First-principles data

r2SCAN predicts that CsBaIF2 (space group I4mm, no. 107) has a ρ of 4.59 g cm⁻³, a decomposition energy (negative if stable) of 96 meV atom⁻¹ and a cohesive energy per atom of 4.27 eV/atom.
r²SCAN+rVV10 predicts that CsNaTiSe3 (space group Cmcm, no. 63) has a ρ of 4.10 g cm⁻³, a decomposition energy (negative if stable) of 11 meV atom⁻¹ and a cohesive energy per atom of 3.91 eV/atom.
Boltzmann equation in PET-MAD, on a structure that the potential relaxed and DFT didn't gives TlLaS4 (space group P4/n) (temperature: 300) a directionally averaged lattice contribution to the thermal conductivity at room temperature (MLFF + BTE) of 1.06 W m⁻¹ K⁻¹, a largest principal value of the lattice thermal conductivity tensor at room temperature (machine learning interatomic potential, phonon BTE) of 1.26 W m⁻¹ K⁻¹, a Boltzmann-transport lattice thermal conductivity κl along the poorest-conducting direction at room temperature from a machine-learned force field of 0.67 W m⁻¹ K⁻¹, a κph anisotropy ratio (max/min, 300 K, MLFF + BTE) of 1.87, a Tr(κL)/3 of the isotope-pure crystal at room temperature from the phonon Boltzmann equation with an ML interatomic potential of 1.07 W m⁻¹ K⁻¹ and an average fractional linewidth Γ/ω at room temperature from the phonon BTE with an ML potential of 4.0 %.
r2SCAN predicts that thorium diboride (space group P6/mmm, no. 191) has a r2SCAN square-wire resistivity ρ (w = 8 nm, T = 300 K) of 24.5 micro-ohm cm.
r2SCAN gives Cu7Sn (space group Fm-3m, no. 225) a smallest principal value of ħω_p of 6.50 eV, a solar absorptance αs (flat surface) of 23 %, a plasmonic figure of merit −ε′/ε″ at 633 nm of 1.33, a spectral reflectance at 633 nm of 73 % and a T_vis (10 nm film) of 36 %.
evGW0 from r²SCAN gives germanium telluride (space group P63mc, no. 186) a smallest direct gap from eigenvalue self-consistent GW0 of 2.19 eV.
r²SCAN+D4 gives Y2UO6 (space group P-3m1, no. 164) a ρ of 7.44 g cm⁻³ and a decomposition energy (negative if stable) of 24 meV atom⁻¹.
r²SCAN with independent particles and r²SCAN's gap gives KGeSiH (space group C2/m) an independent-particle electronic dielectric constant of 8.94 and a variation of the optical absorption onset with polarisation of 0.11 eV.